Calculated properties

Calculations on CH3CH(CH3)OH adsorbed on the Cu (111) facet with detailed balance with unit sticking on r²SCAN+rVV10//rev-vdW-DF2 (remark: the same calculation in rev-vdW-DF2 missed its lab check on binding energies) yield a log10 of the thermal desorption rate constant k_des in s⁻¹ at 200 °C of 9.0, a log10 of the thermal desorption rate constant k_des in s⁻¹ at 300 °C of 10.2 and a log10 of the thermal desorption rate constant k_des in s⁻¹ at 400 °C of 11.0. Calculations on AlHI2 adsorbed on Al/Sc-terminated Al3Sc(111) with detailed balance with unit sticking on RPBE//rev-vdW-DF2 (remark: the same calculation in rev-vdW-DF2 missed its lab check on binding energies; some starts fell apart, so it may be short-lived) yield a log10 of the thermal desorption rate constant k_des in s⁻¹ at 200 °C of 4.4, a log10 of the thermal desorption rate constant k_des in s⁻¹ at 300 °C of 6.5 and a log10 of the thermal desorption rate constant k_des in s⁻¹ at 400 °C of 8.0. With detailed balance with unit sticking on RPBE//rev-vdW-DF2, we obtain for the C(CH2)CHCHCHCH ring adsorbed on Ru(0001) (remark: the same calculation in rev-vdW-DF2 missed its lab check on binding energies) a log10 of the thermal desorption rate constant k_des in s⁻¹ at 200 °C of -3.1, a log10 of the thermal desorption rate constant k_des in s⁻¹ at 300 °C of 0.6 and a log10 of the thermal desorption rate constant k_des in s⁻¹ at 400 °C of 3.2. With detailed balance with unit sticking on r²SCAN+rVV10//rev-vdW-DF2, we obtain for CH4 adsorbed on Si-terminated tetragonal WSi2(112) (remark: the same calculation in rev-vdW-DF2 missed its lab check on binding energies) a log10 of the thermal desorption rate constant k_des in s⁻¹ at 200 °C of 11.2, a log10 of the thermal desorption rate constant k_des in s⁻¹ at 300 °C of 11.3 and a log10 of the thermal desorption rate constant k_des in s⁻¹ at 400 °C of 11.3. With detailed balance with unit sticking on optB88-vdW//rev-vdW-DF2, we obtain for cyclo[CH2CH2CH2CHCH]* on Al-terminated RuAl(100) (remark: the same calculation in rev-vdW-DF2 missed its lab check on binding energies) a log10 of the thermal desorption rate constant k_des in s⁻¹ at 200 °C of 5.9, a log10 of the thermal desorption rate constant k_des in s⁻¹ at 300 °C of 8.0 and a log10 of the thermal desorption rate constant k_des in s⁻¹ at 400 °C of 9.4. Calculations on SiH2I2 on the mixed cobalt/silicon-terminated CoSi (100) surface with detailed balance with unit sticking on rev-vdW-DF2 (remark: this method missed its lab check on binding energies; an adsorbate has partly split; some starts fell apart, so it may be short-lived) yield a log10 of the thermal desorption rate constant k_des in s⁻¹ at 200 °C of -9.2, a log10 of the thermal desorption rate constant k_des in s⁻¹ at 300 °C of -4.6 and a log10 of the thermal desorption rate constant k_des in s⁻¹ at 400 °C of -1.5. With detailed balance with unit sticking on r²SCAN+rVV10//rev-vdW-DF2, we obtain for cyclo[C(CH3)(SiI3)CHCHCHCH]* on Si-terminated PtSi(011) (lattice axes b < a < c) (remark: the same calculation in rev-vdW-DF2 missed its lab check on binding energies) a log10 of the thermal desorption rate constant k_des in s⁻¹ at 200 °C of -3.6, a log10 of the thermal desorption rate constant k_des in s⁻¹ at 300 °C of 0.5 and a log10 of the thermal desorption rate constant k_des in s⁻¹ at 400 °C of 3.3. Calculations on Si(CH3)3(N(C(CH3)(NCH3))(CH3))* on Ir(111) with detailed balance with unit sticking on rev-vdW-DF2 (remark: this method missed its lab check on binding energies) yield a log10 of the thermal desorption rate constant k_des in s⁻¹ at 200 °C of 1.7, a log10 of the thermal desorption rate constant k_des in s⁻¹ at 300 °C of 5.3 and a log10 of the thermal desorption rate constant k_des in s⁻¹ at 400 °C of 7.8. With detailed balance with unit sticking on RPBE//rev-vdW-DF2, we obtain for adsorbed SiH3I on the Ni-terminated (100) surface of δ-Ni2Si (axis convention b < a < c) (remark: the same calculation in rev-vdW-DF2 missed its lab check on binding energies) a log10 of the thermal desorption rate constant k_des in s⁻¹ at 200 °C of 2.2, a log10 of the thermal desorption rate constant k_des in s⁻¹ at 300 °C of 4.7 and a log10 of the thermal desorption rate constant k_des in s⁻¹ at 400 °C of 6.5. Calculations on BF3 adsorbed on the Mo (111) facet with detailed balance with unit sticking on RPBE//rev-vdW-DF2 (remark: the same calculation in rev-vdW-DF2 missed its lab check on binding energies) yield a log10 of the thermal desorption rate constant k_des in s⁻¹ at 200 °C of 11.0, a log10 of the thermal desorption rate constant k_des in s⁻¹ at 300 °C of 11.9 and a log10 of the thermal desorption rate constant k_des in s⁻¹ at 400 °C of 12.4. Calculations on AlF3 on the mixed aluminum/rhodium-terminated RhAl (110) surface with detailed balance with unit sticking on r²SCAN+rVV10//rev-vdW-DF2 (remark: the same calculation in rev-vdW-DF2 missed its lab check on binding energies) yield a log10 of the thermal desorption rate constant k_des in s⁻¹ at 200 °C of -6.8, a log10 of the thermal desorption rate constant k_des in s⁻¹ at 300 °C of -2.8 and a log10 of the thermal desorption rate constant k_des in s⁻¹ at 400 °C of 0.1. With detailed balance with unit sticking on optB88-vdW//rev-vdW-DF2, we obtain for the CH2CH2CH2CH2CH2 ring adsorbed on Ni(111) (remark: the same calculation in rev-vdW-DF2 missed its lab check on binding energies) a log10 of the thermal desorption rate constant k_des in s⁻¹ at 200 °C of 9.3, a log10 of the thermal desorption rate constant k_des in s⁻¹ at 300 °C of 10.4 and a log10 of the thermal desorption rate constant k_des in s⁻¹ at 400 °C of 11.1. With detailed balance with unit sticking on RPBE//rev-vdW-DF2, we obtain for surface-bound MoF6 on (10-11)-oriented hexagonal MoSi2 with silicon termination (remark: the same calculation in rev-vdW-DF2 missed its lab check on binding energies; the surface itself rearranges) a log10 of the thermal desorption rate constant k_des in s⁻¹ at 200 °C of 5.7, a log10 of the thermal desorption rate constant k_des in s⁻¹ at 300 °C of 7.3 and a log10 of the thermal desorption rate constant k_des in s⁻¹ at 400 °C of 8.4. With detailed balance with unit sticking on rev-vdW-DF2, we obtain for AlHF2 on Al-terminated Al3Ta(110) (remark: this method missed its lab check on binding energies) a log10 of the thermal desorption rate constant k_des in s⁻¹ at 200 °C of -4.3, a log10 of the thermal desorption rate constant k_des in s⁻¹ at 300 °C of -0.6 and a log10 of the thermal desorption rate constant k_des in s⁻¹ at 400 °C of 2.0. Calculations on CHCNH2 on the mixed nickel/silicon-terminated NiSi (111) surface with detailed balance with unit sticking on r²SCAN+rVV10//rev-vdW-DF2 (remark: the same calculation in rev-vdW-DF2 missed its lab check on binding energies) yield a log10 of the thermal desorption rate constant k_des in s⁻¹ at 200 °C of -18.5, a log10 of the thermal desorption rate constant k_des in s⁻¹ at 300 °C of -12.1 and a log10 of the thermal desorption rate constant k_des in s⁻¹ at 400 °C of -7.6. Calculations on O2 on the mixed aluminum/iridium-terminated IrAl (110) surface with detailed balance with unit sticking on rev-vdW-DF2 (remark: this method missed its lab check on binding energies; some starts fell apart, so it may be short-lived) yield a log10 of the thermal desorption rate constant k_des in s⁻¹ at 200 °C of 3.2, a log10 of the thermal desorption rate constant k_des in s⁻¹ at 300 °C of 5.5 and a log10 of the thermal desorption rate constant k_des in s⁻¹ at 400 °C of 7.1. With detailed balance with unit sticking on r²SCAN+rVV10//rev-vdW-DF2, we obtain for the C6H6 adsorbate on (021)-oriented C49 TiSi2 terminated by its Si plane (lattice constants a < c < b) (remark: the same calculation in rev-vdW-DF2 missed its lab check on binding energies) a log10 of the thermal desorption rate constant k_des in s⁻¹ at 200 °C of 10.4, a log10 of the thermal desorption rate constant k_des in s⁻¹ at 300 °C of 11.1 and a log10 of the thermal desorption rate constant k_des in s⁻¹ at 400 °C of 11.6. Calculations on CH3CCH on Si-terminated Mo3Si(110) with detailed balance with unit sticking on rev-vdW-DF2 (remark: this method missed its lab check on binding energies) yield a log10 of the thermal desorption rate constant k_des in s⁻¹ at 200 °C of -5.5, a log10 of the thermal desorption rate constant k_des in s⁻¹ at 300 °C of -1.5 and a log10 of the thermal desorption rate constant k_des in s⁻¹ at 400 °C of 1.3. With detailed balance with unit sticking on optB88-vdW//rev-vdW-DF2, we obtain for HiPr-amd adsorbed on Al-terminated θ-CuAl2(001) (HiPr-amd: N,N'-diisopropylacetamidine) (remark: the same calculation in rev-vdW-DF2 missed its lab check on binding energies) a log10 of the thermal desorption rate constant k_des in s⁻¹ at 200 °C of 0.0, a log10 of the thermal desorption rate constant k_des in s⁻¹ at 300 °C of 3.6 and a log10 of the thermal desorption rate constant k_des in s⁻¹ at 400 °C of 6.1. Calculations on CH2CHCCH adsorbed on the Mo/N-terminated (001) surface of β-Mo2N with detailed balance with unit sticking on RPBE//rev-vdW-DF2 (remark: the same calculation in rev-vdW-DF2 missed its lab check on binding energies; the program warned about an electronic state) yield a log10 of the thermal desorption rate constant k_des in s⁻¹ at 200 °C of -4.3, a log10 of the thermal desorption rate constant k_des in s⁻¹ at 300 °C of -0.2 and a log10 of the thermal desorption rate constant k_des in s⁻¹ at 400 °C of 2.6. With detailed balance with unit sticking on rev-vdW-DF2, we obtain for CH3OH adsorbed on the Rh (111) facet (remark: this method missed its lab check on binding energies) a log10 of the thermal desorption rate constant k_des in s⁻¹ at 200 °C of 9.7, a log10 of the thermal desorption rate constant k_des in s⁻¹ at 300 °C of 10.7 and a log10 of the thermal desorption rate constant k_des in s⁻¹ at 400 °C of 11.4. With detailed balance with unit sticking on optB88-vdW//rev-vdW-DF2, we obtain for RuCl4 adsorbed on Ru/Si-terminated CsCl-type RuSi(110) (remark: the same calculation in rev-vdW-DF2 missed its lab check on binding energies) a log10 of the thermal desorption rate constant k_des in s⁻¹ at 200 °C of -26.4, a log10 of the thermal desorption rate constant k_des in s⁻¹ at 300 °C of -18.6 and a log10 of the thermal desorption rate constant k_des in s⁻¹ at 400 °C of -13.2. With detailed balance with unit sticking on r²SCAN+rVV10//rev-vdW-DF2, we obtain for adsorbed cyclic C(CHCH3)CHCHCHCH on the CoAl(110) surface exposing both Al and Co (remark: the same calculation in rev-vdW-DF2 missed its lab check on binding energies; the slab's lower magnetic state isn't used) a log10 of the thermal desorption rate constant k_des in s⁻¹ at 200 °C of -11.0, a log10 of the thermal desorption rate constant k_des in s⁻¹ at 300 °C of -5.8 and a log10 of the thermal desorption rate constant k_des in s⁻¹ at 400 °C of -2.3. Calculations on CHCCCH adsorbed on Si-terminated IrSi(011) (axes b < a < c) with detailed balance with unit sticking on RPBE//rev-vdW-DF2 (remark: the same calculation in rev-vdW-DF2 missed its lab check on binding energies) yield a log10 of the thermal desorption rate constant k_des in s⁻¹ at 200 °C of -2.2, a log10 of the thermal desorption rate constant k_des in s⁻¹ at 300 °C of 1.4 and a log10 of the thermal desorption rate constant k_des in s⁻¹ at 400 °C of 4.0.